Compound  Symmetry  Functional  Remark  Weiss temperature neglecting the 4f magnetic moments [K]
Nd₂Co(SO₄)₂(TeO₃)₂  #2  r2SCAN+U  -  -3.2
Ba₂NdRuO₆  #225  r²SCAN  -  -253
Er₂Co(SO₄)₂(TeO₃)₂  #2  r2SCAN+U  -  -1.8
Nd₂Ir₂O₇ pyrochlore  -  r²SCAN  -  64
TbNi(SO₄)(OH)₃  #19  r2SCAN+U  -  14
Tb₃ReO₇  #38  r²SCAN  With all its spins parallel, the crystal lies 131 meV per spin above this order in r2SCAN, which is far more than in the model. So its spins don't follow the model, and none of these values can be relied on  -216
BaErFe₄O₇  #5  r²SCAN  -  -138
DyCoGa  #62  r²SCAN  -  -351
brown phase BaNd₂CuO₅  -  r2SCAN+U  -  4.1
h-ErMnO₃  -  r2SCAN+U  -  -137
Nd5V2O12  P-1  r2SCAN+U  -  462
Tb2Fe2Si2C  C2/m  r²SCAN  With all its spins parallel, the crystal lies 43 meV per spin above this order in r2SCAN, which is far less than in the model. So its spins don't follow the model, and none of these values can be relied on  -778
Dy₂CuGe₄O₁₂  #2  r2SCAN+U  -  -0.78